Simulation summary

Task: estimate the r²SCAN+rVV10 result for a Si atom (bonded to 2 H, and to 2 O and 2 Hf of the surface) of intact adsorbed SiH2 on amorphous HfO$_{2}$ surface at a coverage of 6.7 OH per nm² (surface coverage 0.84 nm⁻²) (remark: one small patch, and a learned potential made the glass; at best metastable, as a reacted form is lower; a bond of the surface opens).
Answer: minimum bond distance r$_{min}$(Si–H) 1.48 angstrom, maximum bond distance r$_{max}$(Si–H) 1.66 angstrom, length of the shortest bond from silicon to surface oxygen 1.75 angstrom, longest adsorbate–surface Si–O bond 1.86 angstrom, length of the shortest bond from silicon to surface hafnium 2.61 angstrom and longest adsorbate–surface Si–Hf bond 2.67 angstrom

Q: What does harmonic transition-state theory on r²SCAN+rVV10//rev-vdW-DF2 give for the reaction Ti(N(CH3)2)CpN* → Ti(N(CH3)2)(Cp)* + N* on N/Ti-terminated TiN(100) (remark: the same calculation in rev-vdW-DF2 missed its lab check on barriers)?
A: The decadic logarithm of the forward rate coefficient in s⁻¹ at 200 °C is -17.6, the decadic logarithm of the forward rate coefficient in s⁻¹ at 300 °C is -12.2, the decadic logarithm of the forward rate coefficient in s⁻¹ at 400 °C is -8.3 and the log10 of the reverse rate coefficient in s⁻¹ per surface site at 300 °C, for unit coverages of the reacting species is 10.6.

Task: estimate the HISS result for an N dangling bond (backed by two Al and one Ga) with S in place of the N near the interface of SiO2 on the polar faces of Al0.25Ga0.75N (1.0 Å into the Al0.25Ga0.75N from interface 2, the N face, (000-1), of Al0.25Ga0.75N against SiO2) (remark: one site in one model; shallow levels aren't counted; the defect moves or rebonds away from this site).
Answer: most stable defect charge state with the Fermi energy at the valence-band maximum of Al$_{0.25}$Ga$_{0.75}$N 2 e and lowest-energy charge state with the Fermi level at the Al$_{0.25}$Ga$_{0.75}$N CBM 0.00 e

Task: estimate the ωB97M-V/SMD//B3LYP-D4 result for the oxidative attack of H$_{2}$O$_{2}$ on the Ga–As bond of the Ga(OH)$_{2}$(H$_{2}$O)–AsH$_{2}$ cluster model of GaAs in water (cluster-continuum, 1 added explicit waters, etchant at 1 M, stepwise oxidative path) (remark: this method missed its lab check; probably too high, as this functional overestimates saddles with a long O-O bond; includes the metal's uptake of water; the metal may hold too few waters).
Answer: electronic energy of the third transition state relative to the separated reactants (As-O forms, Ga-As breaks, O-O breaks and H transfer) 64.7 kJ/mol

Q: What does ωB97M-V//r²SCAN+rVV10 give for the ligand transfer Cl* + Hhfac → hfac* + HCl, which hands hfac to a top Ga atom (originally bonded to 3 N and 2 Cl) on GaN(0001) with Cl:Ga(top) = 3:4 (simulation cell with a 1.05 nm² cross-section parallel to the surface) (remark: not checked against measurements; the polar slab has an unscreened field)?
A: The reactant adsorption energy before reaction (negative means binding) is -0.52 eV and the overall reaction energy for the lowest-energy surface structure found, separated reactants to separated products is 0.11 eV.

Q: What does harmonic transition-state theory on RPBE//rev-vdW-DF2 give for the formation of Al(CH$_{3}$)$_{2}$* and Cl* from Al(CH$_{3}$)$_{2}$Cl* on the Al/Ir-terminated IrAl(110) slab at an initial coverage of 15.6 Ir* per nm² (1.02 nm² of surface per periodic cell) (remark: the barrier may be far too high, as the path may not begin at the reactant's lowest pose; may be too fast, as any rise to the separated fragments isn't counted)?
A: The log10 γ at 300 °C, γ = reaction probability per gas-surface collision is 0.0.

Task: estimate the LAK on r²SCAN geometries result for an In atom (bonded to 6 O; 3.82 Å from the defect) at an O vacancy (charge +2; the missing O was bonded to 3 In and 1 Ga; nearest metals In at 2.3 Å, Ga at 2.4 Å, In at 2.6 Å, In at 2.8 Å and In at 3.8 Å) in amorphous indium gallium oxide with an atomic In:Ga ratio of 1:1 (remark: such values missed their lab check, which had only other elements; a learned potential made the glass).
Answer: ¹¹⁵In nuclear quadrupole coupling constant (C_Q) -76 MHz

Task: estimate the r2SCAN result for Sb on Ru's site in amorphous Ru80P20 (mean over sites) (remark: not checked against measurements; a learned potential made the glass).
Answer: substitutional formation energy referenced to bulk Sb and bulk Ru 0.24 eV

Task: estimate the PBEsol on HSE06 geometries result for a Cd$_{\mathrm{Ga}}$ center in β-Ga$_{2}$O$_{3}$ (space group C2/m) (charge 0, spin 1/2, on the Ga site with 6 O at a mean 2.00 Å, about C1 symmetry, nucleus: O with 2 Ga at 1.81 to 1.90 Å and 1 Cd at 2.17 Å, 3.42 Å from the atom with the most spin).
Answer: isotropic hyperfine parameter a for ¹⁷O -3.08 MHz, A$_{dip}$(¹⁷O) (A∥ = A$_{iso}$ + 2A_dip) -11.7 MHz, ¹⁷O C$_{Q}$ 4.25 MHz and Voronoi spin population of the atom 0.075 electrons

Q: What does r2SCAN give for an O atom (bonded to 2 In and 1 Ga; 3.11 Å from the defect) at an O vacancy (charge 0; the missing O was bonded to 3 In and 1 Ga; nearest metals Ga at 1.6 Å, In at 2.0 Å, In at 2.3 Å, In at 2.7 Å and Ga at 3.4 Å) in amorphous In-Ga oxide (In:Ga = 3:1) (remark: not checked against measurements; a learned potential made the glass; it may ionize in a larger cell; with the core hole its sign may differ)?
A: The initial-state ΔBE(O 1s) vs. the O mean in the defect-free film is 0.18 eV and the O 1s BE shift (initial state only, same atom, defective minus pristine) is 0.14 eV.

Task: estimate the PBE0-D4//rev-vdW-DF2 result for solid Ta2(OiPr)8(OMe)2 (molecular solid, space group: P-1, formula units per primitive cell: 1) (remark: the same calculation in rev-vdW-DF2 missed its lab check on differences between like compounds; melting and decomposition are ignored; this method overstates metal-organics' vapor pressures, on average over tenfold; a very soft mode may overstate the entropy and pressure).
Answer: log10 of the 25 °C saturation vapor pressure in Pa -1.7

Q: What does r2SCAN give for a B$_{\mathrm{i}}$ center in GaAs (in the q = -1 charge state)?
A: The distance from B to each of its 3rd to 4th closest Ga neighbors is 3.23 angstrom and the B–Ga stretching force constant for the 3rd to 4th nearest Ga atoms is 0.4 eV/Å².